Calculated properties

anisotropic Eliashberg theory in r²SCAN run on AlCoV₆ (space group #200), spin-orbit: if heavy finished: anisotropic Migdal–Eliashberg critical temperature Tc (r²SCAN, SOC-corrected where applicable) = 14.0 K
anisotropic Eliashberg theory in r²SCAN run on ScBe2B (space group Cmcm), spin-orbit: if heavy finished: anisotropic Migdal–Eliashberg critical temperature Tc (r²SCAN, SOC-corrected where applicable) = 3.6 K
anisotropic Eliashberg theory in r²SCAN run on MoTi₂C₂N (space group #166) finished: anisotropic Migdal–Eliashberg critical temperature Tc (r²SCAN, SOC-corrected where applicable) = 2.8 K
anisotropic Eliashberg theory in r²SCAN run on YZr3MoTc7 (space group P3m1), spin-orbit: if heavy finished: anisotropic Migdal–Eliashberg critical temperature Tc (r²SCAN, SOC-corrected where applicable) = 14.8 K